First-principles data

NaCaRhCl6 [P-31c] | r2SCAN+rVV10 | energy offset between the first and second valence bands: 0.00 eV
Pb₂CsF₅ [I4/mmm, No. 139] | r2SCAN+rVV10 | energy offset between the first and second valence bands: 0.03 eV
LaRbGeSe₄ [P2₁, No. 4] | r2SCAN+rVV10 | energy offset between the first and second valence bands: 0.22 eV
wurtzite BeO [P63mc] | r²SCAN | energy offset between the first and second valence bands: 0.00 eV
C3H3O2N4I [P-1] | r2SCAN+rVV10 | energy offset between the first and second valence bands: 0.36 eV
CdBa₂B₆O₁₂ [R3̄, No. 148] | r²SCAN | energy offset between the first and second valence bands: 0.08 eV
4H-PbI₂ [P6₃mc, No. 186] | r2SCAN+rVV10 | energy offset between the first and second valence bands: 0.31 eV
Ge₂Ta₂O₇ [Cmc2₁, No. 36] | r²SCAN | energy offset between the first and second valence bands: 0.12 eV
MoSeBr [F4̄3m, No. 216] | r²SCAN | energy offset between the first and second valence bands: 0.00 eV
SnO₅S [C2/c, No. 15] | r²SCAN | energy offset between the first and second valence bands: 0.14 eV
BaScSe2F [P4/mmm] | r²SCAN | energy offset between the first and second valence bands: 1.29 eV
C₁₂H₁₀Ho₂O₁₆ [P1̄, No. 2] | r2SCAN+rVV10 | energy offset between the first and second valence bands: 0.00 eV
C2H8Cl5Hg2N [P21/c] | r2SCAN+rVV10 | energy offset between the first and second valence bands: 0.00 eV
PbIrCsH₆ [P3m1, No. 156] | r²SCAN | energy offset between the first and second valence bands: 0.72 eV
C₆H₂₆N₄O₁₀S₂ [P1̄, No. 2] | r2SCAN+rVV10 | energy offset between the first and second valence bands: 0.00 eV
AlBi₃Te₆ [Cmc2₁, No. 36] | r2SCAN+rVV10 | energy offset between the first and second valence bands: 0.00 eV
Hg₂BiNa₃O₆ [C2/m, No. 12] | r²SCAN | energy offset between the first and second valence bands: 0.19 eV
C₂H₄N₄S [P2₁/c, No. 14] | r2SCAN+rVV10 | energy offset between the first and second valence bands: 0.00 eV
GaCsH₃ [P1̄, No. 2] | r²SCAN | energy offset between the first and second valence bands: 1.30 eV
MoLuO₄Cl [P1̄, No. 2] | r²SCAN | energy offset between the first and second valence bands: 0.12 eV
SbTeAt [P3m1, No. 156] | r2SCAN+rVV10 | energy offset between the first and second valence bands: 0.85 eV
Au₂Rb₄BrCl [P2/m, No. 10] | r2SCAN+rVV10 | energy offset between the first and second valence bands: 0.12 eV
Ce2TaNbN6 [P21/c] | r²SCAN | energy offset between the first and second valence bands: 0.09 eV
C₁₂H₂₀Cl₂N₂O₂Pd [P2₁, No. 4] | r2SCAN+rVV10 | energy offset between the first and second valence bands: 0.00 eV
Ag₅PO₄Te [P4/nmm, No. 129] | r²SCAN | energy offset between the first and second valence bands: 0.00 eV
CeCs₂Cl₈ [C2/m, No. 12] | r2SCAN+rVV10 | energy offset between the first and second valence bands: 0.00 eV
Ba3Zr2TiO9 [P-3m1] | r²SCAN | energy offset between the first and second valence bands: 0.00 eV
Ge₂OBr₂ [C2/m, No. 12] | r2SCAN+rVV10 | energy offset between the first and second valence bands: 0.36 eV
Au₂ZnF₈ [P4/mcc, No. 124] | r²SCAN | energy offset between the first and second valence bands: 0.00 eV
LaRbSeS [R3m, No. 160] | r2SCAN+rVV10 | energy offset between the first and second valence bands: 0.00 eV
AlGaK₂F₆ [R3̄, No. 148] | r²SCAN | energy offset between the first and second valence bands: 2.39 eV
NiSrF₆ [R3̄, No. 148] | r2SCAN+U | energy offset between the first and second valence bands: 0.00 eV